At the DFT-LDA level, PdPbS4 (#12) (remark: without LO-TO splitting) shows a top optical phonon of 320 cm-1.
At the PET-OMat-S (machine-learned potential) level, SrMnIrP2 (#119) shows an elastic constant C44 of 29.79 GPa, a Poisson's ratio (Hill average) of 0.288, a longitudinal speed of sound in a polycrystal of 4.297 km/s, a transverse speed of sound in a polycrystal of 2.346 km/s and an elastic Debye temperature of 296.6 K.
At the OFR2 level, Ba2Mg3In (R-3m) shows an energy of formation of -0.23 eV/atom.
At the r2SCAN+D3(BJ)-ATM+SOC level, BaScAgS2Se (#63) shows a mean electron mass of 0.95 m_e.
According to DFT-LDA, ordered In0.2Al0.8Sb0.8P0.2 (#8) (remark: doubtful: the result may owe much to the strain of another method's geometry) has a theoretical band gap of 0.62 eV.
According to HSE12, Y2PtNi (#123) has a volume of 20.3 Å³/atom.
At the PET-OMat-S (machine-learned potential) level, VNbC2 (#141) shows a volume of 10.3 Å³/atom.
At the r2SCAN meta-GGA level, ordered Mg0.25Zn0.25Cd0.25Hg0.25Se (#82) shows an energy of formation of -0.82 eV/atom.